Computed values

free-standing HfO2 slab (parent phase: tetragonal P42/nmc, orientation: (112), cation layers: 8), planes indexed using lattice constants 3.6, 3.6, 5.2 Å, after adsorption of 1 NH3 on each face of the 36 Å² cell / r²SCAN on r²SCAN+rVV10 geometries (remark: not checked against measurements; it may have no barrier to the lower form; only metastable) / surface energy (mean of both faces, relative to the crystal and free NH3 at 0 K) 1.01 J/m² / energy relative to the bulk monoclinic (P21/c) phase and free NH3 at 0 K 434.8 meV per cation / energy change from the bare film (per NH3 taken up, negative if favorable) -1.864 eV
substrate-free ZrO2 film with a thickness of 5 cation layers, cut parallel to the (111) plane of the polar Pca21 crystal, c as the polar axis, 1×2 slab, 1 O²⁻ removed from the negative side and placed on the positive side in each 92 Å² cell / one-shot HSE06 on r²SCAN+rVV10 orbitals and geometries (remark: not checked against measurements) / surface energy (mean of both faces) 1.19 J/m² / energy relative to the bulk monoclinic (P21/c) phase 401.7 meV per cation / energy of the crystal that it was cut from relative to the bulk monoclinic (P21/c) phase 62.4 meV per cation / energy change from the bare film (per pair of charges put on the faces, negative if favorable) -0.654 eV / change in ionisation energy from the bare film (from the bulk band edge, mean of both faces) -0.21 eV